Calculated properties

| compound | symmetry | system | theory | remark | ²⁹Si A-tensor principal component of least magnitude [MHz] | ²⁹Si principal hyperfine coupling constant (intermediate in magnitude) [MHz] | largest-magnitude principal component of A(²⁹Si) [MHz] |
|---|---|---|---|---|---|---|---|
| beta-Si3N4 | P63/m, No. 176 | technetium-for-silicon substitution (TcSi), charge +1, spin 1, about Cs symmetry, nucleus: Si with 4 N at 1.72 to 1.75 Å, 3.09 Å from the atom with the most spin, mean of 2 alike | HSE06 | the isotropic part lacks core polarization | -7.51 | -7.55 | -10.1 |
| diamond cubic Si | Fd-3m | Se on Si's site next to interstitial Ni, charge +1, spin 1/2, about Cs symmetry, nucleus: Si with 4 Si at 2.35 to 2.36 Å, 7.89 Å from the atom with the most spin, mean of 2 alike | HSE06 | probably depends on the cell's size; the isotropic part lacks core polarization | -10.0 | -10.6 | -12.9 |
| 4H-SiC | P63mc | S on C's site next to S on C's site, 4H polytype, charge +1, spin 1/2, on the hexagonal site of C and the quasi-cubic site of C, about Cs symmetry, nucleus: Si with 3 C at 1.84 to 1.86 Å and 1 S at 2.29 Å, with the most spin | HSE06 | the isotropic part lacks core polarization | -49.2 | -49.2 | -143 |
| alpha-quartz SiO2 | P3221, No. 154 | sulfur–vacancy defect pair (SO–VO), charge -1, spin 1/2, about C1 symmetry, nucleus: Si with 3 O at 1.62 to 1.63 Å and 1 S at 2.07 Å, 3.59 Å from the atom with the most spin | HSE06 | a lower, rearranged state exists; the isotropic part lacks core polarization | -20.8 | -21.3 | -25.1 |
| sinoite (Si2N2O) | - | chromium-for-silicon substitution (CrSi), charge +1, spin 1/2, about C1 symmetry, nucleus: Si with 1 O at 1.61 Å and 3 N at 1.71 to 1.77 Å, 3.02 Å from the atom with the most spin | HSE06 | the isotropic part lacks core polarization | -24.6 | -24.8 | -31.3 |